{"formula": "TaMo", "sg": "Cmmm", "case": "(0 1 0)-oriented surface, 14.0 Å film", "xc": "PBE", "density of states within about 0.2 eV of the Fermi level [states/eV per atom]": 0.791}
{"formula": "K4HgPAs", "sg": "Cm", "xc": "PBE", "theoretical band gap [eV]": 0.92}
{"formula": "L12 La3In", "case": "neutral La vacancy (V_La), 32-atom cell", "xc": "LDA", "density of states within about 0.4 eV of the Fermi level [states/eV per atom]": 1.230}
{"formula": "PdNiP", "sg": "P31m", "xc": "PBE", "density of states within about 0.4 eV of the Fermi level [states/eV per atom]": 0.536}